First-principles data

## cubic gallium arsenide, Co(i) center, charge +1, 2 unpaired electrons, no free-carrier scattering, 1e20 defects/cm³
r2SCAN + T-matrix and Boltzmann transport results
remark: this method missed its lab check on dopants that give free carriers; the defect's scattering is probably a little low; leaves out scattering by the defect's spin or reorientation
mean phonon relaxation rate due to defect scattering at 0.5 THz: 0.014 ns⁻¹
mean phonon relaxation rate due to defect scattering at 1 THz: 0.32 ns⁻¹
mean phonon relaxation rate due to defect scattering at 1.5 THz: 3.0 ns⁻¹
mean phonon relaxation rate due to defect scattering at 2 THz: 24 ns⁻¹
mean phonon relaxation rate due to defect scattering at 3 THz: 33 ns⁻¹
mean phonon relaxation rate due to defect scattering at 4 THz: 5.6 ns⁻¹

## bixbyite indium oxide, Ni(i) center, charge +4, no free-carrier scattering, 1e20 defects/cm³
PBEsol (partly with r2SCAN force constants) + T-matrix and Boltzmann transport results
remark: the same calculation in r2SCAN missed its lab check on dopants that give free carriers; the defect's scattering is probably a little low
mean phonon relaxation rate due to defect scattering at 0.5 THz: 0.68 ns⁻¹
mean phonon relaxation rate due to defect scattering at 1 THz: 11 ns⁻¹
mean phonon relaxation rate due to defect scattering at 1.5 THz: 60 ns⁻¹
mean phonon relaxation rate due to defect scattering at 2 THz: 260 ns⁻¹
mean phonon relaxation rate due to defect scattering at 3 THz: 180 ns⁻¹
mean phonon relaxation rate due to defect scattering at 4 THz: 190 ns⁻¹

## diamond-cubic Ge (Fd-3m), interstitial P, charge -1, no free-carrier scattering, 1e20 defects/cm³
PBEsol (partly with r2SCAN force constants) + T-matrix and Boltzmann transport results
remark: the same calculation in r2SCAN missed its lab check on dopants that give free carriers; rough, as its electronic state depends on the k-points; the host's gap nearly or wholly closes in this functional; rough, as an atom is too loosely held to be harmonic; sensitive to a small gap between the defect's levels
mean phonon relaxation rate due to defect scattering at 0.5 THz: 0.36 ns⁻¹
mean phonon relaxation rate due to defect scattering at 1 THz: 85 ns⁻¹
mean phonon relaxation rate due to defect scattering at 1.5 THz: 79 ns⁻¹
mean phonon relaxation rate due to defect scattering at 2 THz: 91 ns⁻¹
mean phonon relaxation rate due to defect scattering at 3 THz: 97 ns⁻¹
mean phonon relaxation rate due to defect scattering at 4 THz: 22 ns⁻¹

## zinc-blende AlP (F-43m), interstitial B, charge +1, no free-carrier scattering, 1e20 defects/cm³
r2SCAN + T-matrix and Boltzmann transport results
remark: this method missed its lab check on dopants that give free carriers; the defect's scattering is probably a little low
mean phonon relaxation rate due to defect scattering at 1 THz: 0.33 ns⁻¹
mean phonon relaxation rate due to defect scattering at 1.5 THz: 2.5 ns⁻¹
mean phonon relaxation rate due to defect scattering at 2 THz: 16 ns⁻¹
mean phonon relaxation rate due to defect scattering at 3 THz: 220 ns⁻¹
mean phonon relaxation rate due to defect scattering at 4 THz: 98 ns⁻¹
mean phonon relaxation rate due to defect scattering at 6 THz: 77 ns⁻¹

## β-silicon nitride (#176), Zn(Si) center, neutral, 2 unpaired electrons, 1e20 defects/cm³
HSE06 (partly with r2SCAN force constants) + T-matrix and Boltzmann transport results
remark: the same calculation in r2SCAN missed its lab check; leaves out scattering by the defect's spin or reorientation; this method makes the pure crystal's conductivity far too high; the force constants are rough
mean phonon relaxation rate due to defect scattering at 2 THz: 3.6 ns⁻¹
mean phonon relaxation rate due to defect scattering at 3 THz: 77 ns⁻¹
mean phonon relaxation rate due to defect scattering at 4 THz: 310 ns⁻¹
mean phonon relaxation rate due to defect scattering at 6 THz: 210 ns⁻¹
mean phonon relaxation rate due to defect scattering at 8 THz: 200 ns⁻¹
mean phonon relaxation rate due to defect scattering at 12 THz: 170 ns⁻¹

## diamond cubic silicon, Al(i) center, charge +2, 1 unpaired electron, no free-carrier scattering, 1e20 defects/cm³
PBEsol (partly with r2SCAN force constants) + T-matrix and Boltzmann transport results
remark: the same calculation in r2SCAN missed its lab check on dopants that give free carriers; leaves out scattering by the defect's spin or reorientation
mean phonon relaxation rate due to defect scattering at 1 THz: 0.047 ns⁻¹
mean phonon relaxation rate due to defect scattering at 1.5 THz: 0.31 ns⁻¹
mean phonon relaxation rate due to defect scattering at 2 THz: 1.4 ns⁻¹
mean phonon relaxation rate due to defect scattering at 3 THz: 61 ns⁻¹
mean phonon relaxation rate due to defect scattering at 4 THz: 51 ns⁻¹
mean phonon relaxation rate due to defect scattering at 6 THz: 70 ns⁻¹

## zincblende boron phosphide (#216), H(P) center, charge +2, H relaxed off the site, no free-carrier scattering, 1e20 defects/cm³
HSE06 (partly with r2SCAN force constants) + T-matrix and Boltzmann transport results
remark: the same calculation in r2SCAN missed its lab check on dopants that give free carriers; from a small supercell, whose images affect the defect strongly
mean phonon relaxation rate due to defect scattering at 1.5 THz: 0.40 ns⁻¹
mean phonon relaxation rate due to defect scattering at 2 THz: 1.3 ns⁻¹
mean phonon relaxation rate due to defect scattering at 3 THz: 6.7 ns⁻¹
mean phonon relaxation rate due to defect scattering at 4 THz: 23 ns⁻¹
mean phonon relaxation rate due to defect scattering at 6 THz: 150 ns⁻¹
mean phonon relaxation rate due to defect scattering at 8 THz: 210 ns⁻¹

## hexagonal gallium nitride, Al(i) center, charge +1, no free-carrier scattering, 1e20 defects/cm³
HSE06 (partly with r2SCAN force constants) + T-matrix and Boltzmann transport results
remark: the same calculation in r2SCAN missed its lab check on dopants that give free carriers; the defect's scattering is probably a little low; rough, as an atom is too loosely held to be harmonic
mean phonon relaxation rate due to defect scattering at 1 THz: 0.36 ns⁻¹
mean phonon relaxation rate due to defect scattering at 1.5 THz: 11 ns⁻¹
mean phonon relaxation rate due to defect scattering at 2 THz: 140 ns⁻¹
mean phonon relaxation rate due to defect scattering at 3 THz: 16 ns⁻¹
mean phonon relaxation rate due to defect scattering at 4 THz: 76 ns⁻¹
mean phonon relaxation rate due to defect scattering at 6 THz: 100 ns⁻¹

## sphalerite zinc selenide, B(Se) center, charge -1, 2 unpaired electrons, no free-carrier scattering, 1e20 defects/cm³
r2SCAN + T-matrix and Boltzmann transport results
remark: this method missed its lab check on dopants that give free carriers; the defect's scattering is probably a little low; leaves out scattering by the defect's spin or reorientation
mean phonon relaxation rate due to defect scattering at 0.5 THz: 0.050 ns⁻¹
mean phonon relaxation rate due to defect scattering at 1 THz: 0.89 ns⁻¹
mean phonon relaxation rate due to defect scattering at 1.5 THz: 7.6 ns⁻¹
mean phonon relaxation rate due to defect scattering at 2 THz: 41 ns⁻¹
mean phonon relaxation rate due to defect scattering at 3 THz: 60 ns⁻¹

## aluminum antimonide (AlSb) (#216), N(Sb) center, charge -1, 1 unpaired electron, no free-carrier scattering, 1e20 defects/cm³
PBEsol (partly with r2SCAN force constants) + T-matrix and Boltzmann transport results
remark: the same calculation in r2SCAN missed its lab check on dopants that give free carriers; the defect's scattering is probably a little low; leaves out scattering by the defect's spin or reorientation
mean phonon relaxation rate due to defect scattering at 0.5 THz: 0.23 ns⁻¹
mean phonon relaxation rate due to defect scattering at 1 THz: 4.7 ns⁻¹
mean phonon relaxation rate due to defect scattering at 1.5 THz: 26 ns⁻¹
mean phonon relaxation rate due to defect scattering at 2 THz: 100 ns⁻¹
mean phonon relaxation rate due to defect scattering at 3 THz: 150 ns⁻¹

## monoclinic hafnium oxide, Co(Hf) center, charge -2, 3 unpaired electrons, no free-carrier scattering, 1e20 defects/cm³
r2SCAN + T-matrix and Boltzmann transport results
remark: this method missed its lab check on dopants that give free carriers; the defect's scattering is probably a little low; leaves out scattering by the defect's spin or reorientation; the host's anharmonic force constants fit less well than usual
mean phonon relaxation rate due to defect scattering at 1.5 THz: 4.2 ns⁻¹
mean phonon relaxation rate due to defect scattering at 2 THz: 15 ns⁻¹
mean phonon relaxation rate due to defect scattering at 3 THz: 48 ns⁻¹
mean phonon relaxation rate due to defect scattering at 4 THz: 57 ns⁻¹
mean phonon relaxation rate due to defect scattering at 6 THz: 48 ns⁻¹
mean phonon relaxation rate due to defect scattering at 8 THz: 78 ns⁻¹

## zincblende indium arsenide, W(In) center, charge +1, 2 unpaired electrons, no free-carrier scattering, 1e20 defects/cm³
r2SCAN + T-matrix and Boltzmann transport results
remark: this method missed its lab check on dopants that give free carriers; the defect's scattering is probably a little low; leaves out scattering by the defect's spin or reorientation; the host's gap nearly or wholly closes in this functional
mean phonon relaxation rate due to defect scattering at 0.5 THz: 0.045 ns⁻¹
mean phonon relaxation rate due to defect scattering at 1 THz: 1.6 ns⁻¹
mean phonon relaxation rate due to defect scattering at 1.5 THz: 17 ns⁻¹
mean phonon relaxation rate due to defect scattering at 2 THz: 35 ns⁻¹

## B4 zinc oxide, Cr(Zn) center, charge +1, 3 unpaired electrons, no free-carrier scattering, 1e20 defects/cm³
PBEsol (partly with r2SCAN force constants) + T-matrix and Boltzmann transport results
remark: the same calculation in r2SCAN missed its lab check on dopants that give free carriers; the defect's scattering is probably a little low; leaves out scattering by the defect's spin or reorientation; the force constants are rough; sensitive to a small gap between the defect's levels
mean phonon relaxation rate due to defect scattering at 1.5 THz: 18 ns⁻¹
mean phonon relaxation rate due to defect scattering at 2 THz: 56 ns⁻¹
mean phonon relaxation rate due to defect scattering at 3 THz: 57 ns⁻¹
mean phonon relaxation rate due to defect scattering at 4 THz: 46 ns⁻¹

## boron nitride (BN) (#216), Mg(i) center, neutral, 1e20 defects/cm³
HSE06 (partly with r2SCAN force constants) + T-matrix and Boltzmann transport results
remark: the same calculation in r2SCAN missed its lab check; from a small supercell, whose images affect the defect strongly
mean phonon relaxation rate due to defect scattering at 3 THz: 1.5 ns⁻¹
mean phonon relaxation rate due to defect scattering at 4 THz: 6.1 ns⁻¹
mean phonon relaxation rate due to defect scattering at 6 THz: 100 ns⁻¹
mean phonon relaxation rate due to defect scattering at 8 THz: 350 ns⁻¹
mean phonon relaxation rate due to defect scattering at 12 THz: 200 ns⁻¹
mean phonon relaxation rate due to defect scattering at 16 THz: 230 ns⁻¹

## cubic zinc telluride, Fe(Zn) center, neutral, 4 unpaired electrons, 1e20 defects/cm³
r2SCAN + T-matrix and Boltzmann transport results
remark: this method missed its lab check; leaves out scattering by the defect's spin or reorientation
mean phonon relaxation rate due to defect scattering at 0.5 THz: 0.024 ns⁻¹
mean phonon relaxation rate due to defect scattering at 1 THz: 0.58 ns⁻¹
mean phonon relaxation rate due to defect scattering at 1.5 THz: 4.5 ns⁻¹
mean phonon relaxation rate due to defect scattering at 2 THz: 5.9 ns⁻¹

## 4H-SiC (P63mc), Cd on Si's site, 4H polytype, hexagonal (h) Si site, charge +1, 3 unpaired electrons, no free-carrier scattering, 1e20 defects/cm³
PBEsol (partly with r2SCAN force constants) + T-matrix and Boltzmann transport results
remark: the same calculation in r2SCAN missed its lab check on dopants that give free carriers; the defect's scattering is probably a little low; leaves out scattering by the defect's spin or reorientation; from a small supercell, whose images affect the defect strongly; sensitive to a small gap between the defect's levels
mean phonon relaxation rate due to defect scattering at 2 THz: 2.2 ns⁻¹
mean phonon relaxation rate due to defect scattering at 3 THz: 54 ns⁻¹
mean phonon relaxation rate due to defect scattering at 4 THz: 490 ns⁻¹
mean phonon relaxation rate due to defect scattering at 6 THz: 56 ns⁻¹
mean phonon relaxation rate due to defect scattering at 8 THz: 87 ns⁻¹
mean phonon relaxation rate due to defect scattering at 12 THz: 110 ns⁻¹